Calculations on valence-band holes in Ca5MgSe6 in C2/m with HSE06 + spin-orbit coupling yield a S (900 K, doping 1e+18 cm⁻³) of 635 uV/K, a S (900 K, doping 1e+19 cm⁻³) of 437 uV/K, a S (900 K, doping 1e+20 cm⁻³) of 246 uV/K and a S (900 K, doping 1e+21 cm⁻³) of 98 uV/K.
With r²SCAN + spin-orbit coupling, we obtain for mobile electrons in BaPtAs in P2_13 (remark: The undoped crystal's own electrons and holes change the coefficient by 10 μV/K or more up to 10²¹ per cm³ at 300 K, up to 10²¹ at 600 K and up to 10²¹ at 900 K, and the second set's often at heavier doping and lower temperature too. Those values, of which some even have their sign reversed, hang on the overlap, and on giving electrons and holes the same relaxation time. r2SCAN can close a real gap. HSE06 gives these bands no gap) a S (900 K, doping 1e+18 cm⁻³) of -8 uV/K, a S (900 K, doping 1e+19 cm⁻³) of -8 uV/K, a S (900 K, doping 1e+20 cm⁻³) of -10 uV/K and a S (900 K, doping 1e+21 cm⁻³) of -33 uV/K.
With HSE06 + spin-orbit coupling, we obtain for mobile electrons in ordered Ba0.5Sr0.5AgSF in P4mm a S (900 K, doping 1e+18 cm⁻³) of -520 uV/K, a S (900 K, doping 1e+19 cm⁻³) of -324 uV/K and a S (900 K, doping 1e+20 cm⁻³) of -146 uV/K.
With r²SCAN + spin-orbit coupling, we obtain for electrons in Al2MoO6 in P42/mnm (remark: The undoped crystal's own electrons and holes change the coefficient by 10 μV/K or more up to 10¹⁸ per cm³ at 900 K, and the second set's often at heavier doping and lower temperature too. Those values hang on the gap, and on giving electrons and holes the same relaxation time. r2SCAN usually makes a gap too narrow. HSE06 gives these bands a gap of 2.21 eV) a S (900 K, doping 1e+18 cm⁻³) of -662 uV/K, a S (900 K, doping 1e+19 cm⁻³) of -480 uV/K, a S (900 K, doping 1e+20 cm⁻³) of -286 uV/K and a S (900 K, doping 1e+21 cm⁻³) of -118 uV/K.
With HSE06 + spin-orbit coupling, we obtain for mobile electrons in CaGa2Se2S2 in Cccm a S (900 K, doping 1e+18 cm⁻³) of -651 uV/K, a S (900 K, doping 1e+19 cm⁻³) of -454 uV/K, a S (900 K, doping 1e+20 cm⁻³) of -264 uV/K and a S (900 K, doping 1e+21 cm⁻³) of -102 uV/K.
Calculations on mobile electrons in ordered Ba1.5Ca0.5Ge in Ibam with r²SCAN + spin-orbit coupling (remark: The undoped crystal's own electrons and holes change the coefficient by 10 μV/K or more up to 10¹⁸ per cm³ at 300 K, up to 10¹⁹ at 600 K and up to 10²⁰ at 900 K, and the second set's often at heavier doping and lower temperature too. Those values hang on the gap, and on giving electrons and holes the same relaxation time. r2SCAN usually makes a gap too narrow. HSE06 gives these bands a gap of 0.33 eV) yield a S (900 K, doping 1e+18 cm⁻³) of -47 uV/K, a S (900 K, doping 1e+19 cm⁻³) of -93 uV/K, a S (900 K, doping 1e+20 cm⁻³) of -144 uV/K and a S (900 K, doping 1e+21 cm⁻³) of -89 uV/K.
With r²SCAN + spin-orbit coupling, we obtain for mobile electrons in Ca6Si2NF in Fm-3m (remark: The undoped crystal's own electrons and holes change the coefficient by 10 μV/K or more up to 10¹⁸ per cm³ at 600 K and up to 10¹⁹ at 900 K, and the second set's often at heavier doping and lower temperature too. Those values, of which some even have their sign reversed, hang on the gap, and on giving electrons and holes the same relaxation time. r2SCAN usually makes a gap too narrow. HSE06 gives these bands a gap of 0.66 eV) a S (900 K, doping 1e+18 cm⁻³) of 17 uV/K, a S (900 K, doping 1e+19 cm⁻³) of -204 uV/K, a S (900 K, doping 1e+20 cm⁻³) of -157 uV/K and a S (900 K, doping 1e+21 cm⁻³) of -60 uV/K.
Calculations on mobile electrons in Cu2MoO4 in Fddd with HSE06 + spin-orbit coupling yield a S (900 K, doping 1e+18 cm⁻³) of -817 uV/K, a S (900 K, doping 1e+19 cm⁻³) of -618 uV/K, a S (900 K, doping 1e+20 cm⁻³) of -420 uV/K and a S (900 K, doping 1e+21 cm⁻³) of -224 uV/K.
With r²SCAN + spin-orbit coupling, we obtain for mobile electrons in CaAl2Si2-type BaCd2As2 (remark: The undoped crystal's own electrons and holes change the coefficient by 10 μV/K or more up to 10¹⁸ per cm³ at 900 K, and the second set's often at heavier doping and lower temperature too. Those values hang on the gap, and on giving electrons and holes the same relaxation time. r2SCAN usually makes a gap too narrow. HSE06 gives these bands a gap of 0.88 eV) a S (900 K, doping 1e+18 cm⁻³) of -393 uV/K, a S (900 K, doping 1e+19 cm⁻³) of -307 uV/K and a S (900 K, doping 1e+20 cm⁻³) of -132 uV/K.
Calculations on electrons in Cu2ScGaO4 in P-3m1 with HSE06 + spin-orbit coupling yield a S (900 K, doping 1e+18 cm⁻³) of -548 uV/K, a S (900 K, doping 1e+19 cm⁻³) of -351 uV/K and a S (900 K, doping 1e+20 cm⁻³) of -166 uV/K.
Calculations on holes in C6H3CsN2O6 in P-1 with HSE06 + spin-orbit coupling (remark: The holes are so heavy that they may hop rather than move in bands, which the calculation assumes) yield a S (900 K, doping 1e+18 cm⁻³) of 751 uV/K, a S (900 K, doping 1e+19 cm⁻³) of 553 uV/K, a S (900 K, doping 1e+20 cm⁻³) of 354 uV/K and a S (900 K, doping 1e+21 cm⁻³) of 152 uV/K.
With HSE06 + spin-orbit coupling, we obtain for valence-band holes in tugtupite (Na4BeAlSi4O12Cl) (remark: The holes are so heavy that they may hop rather than move in bands, which the calculation assumes) a S (900 K, doping 1e+18 cm⁻³) of 839 uV/K, a S (900 K, doping 1e+19 cm⁻³) of 641 uV/K, a S (900 K, doping 1e+20 cm⁻³) of 442 uV/K and a S (900 K, doping 1e+21 cm⁻³) of 242 uV/K.
Calculations on mobile electrons in GeTe2 in I-42d with r²SCAN + spin-orbit coupling (remark: The undoped crystal's own electrons and holes change the coefficient by 10 μV/K or more up to 10¹⁹ per cm³ at 600 K and up to 10¹⁹ at 900 K, and the second set's often at heavier doping and lower temperature too. Those values hang on the gap, and on giving electrons and holes the same relaxation time. r2SCAN usually makes a gap too narrow. HSE06 gives these bands a gap of 0.61 eV) yield a S (900 K, doping 1e+18 cm⁻³) of -44 uV/K, a S (900 K, doping 1e+19 cm⁻³) of -125 uV/K, a S (900 K, doping 1e+20 cm⁻³) of -193 uV/K and a S (900 K, doping 1e+21 cm⁻³) of -80 uV/K.
With r²SCAN + spin-orbit coupling, we obtain for valence-band holes in In4Sn3O12 in P1 (remark: The holes are so heavy that they may hop rather than move in bands, which the calculation assumes) a S (900 K, doping 1e+18 cm⁻³) of 865 uV/K, a S (900 K, doping 1e+19 cm⁻³) of 668 uV/K, a S (900 K, doping 1e+20 cm⁻³) of 470 uV/K and a S (900 K, doping 1e+21 cm⁻³) of 272 uV/K.
Calculations on electrons in ZnWN2 in P63mc with r²SCAN + spin-orbit coupling (remark: The undoped crystal's own electrons and holes change the coefficient by 10 μV/K or more up to 10²⁰ per cm³ at 300 K, up to 10²⁰ at 600 K and up to 10²⁰ at 900 K, and the second set's often at heavier doping and lower temperature too. Those values hang on the overlap, and on giving electrons and holes the same relaxation time. r2SCAN can close a real gap. HSE06 gives these bands a gap of 0.35 eV) yield a S (900 K, doping 1e+18 cm⁻³) of -81 uV/K, a S (900 K, doping 1e+19 cm⁻³) of -88 uV/K, a S (900 K, doping 1e+20 cm⁻³) of -138 uV/K and a S (900 K, doping 1e+21 cm⁻³) of -120 uV/K.
Calculations on electrons in CuGePS in R3m with HSE06 + spin-orbit coupling yield a S (900 K, doping 1e+18 cm⁻³) of -264 uV/K, a S (900 K, doping 1e+19 cm⁻³) of -402 uV/K, a S (900 K, doping 1e+20 cm⁻³) of -241 uV/K and a S (900 K, doping 1e+21 cm⁻³) of -101 uV/K.